DFT results

Within B3LYP-D4/C-PCM with 12 explicit outer waters, [Co(C5HF6O2)(H2O)4]⁺(aq) (octahedral, quartet, ligand bound by 2 carbonyl O; ligand, in any protonation state: hexafluoroacetylacetonate) is found to have an average bond distance between Co and the ligand's carbonyl O of 2.093 angstrom, an average Co–Ow bond distance of 2.133 angstrom, a number of solute–H···OH₂ hydrogen bonds to the outer waters of 7 and a number of hydrogen bonds donated to the solute by outer-shell water molecules of 4.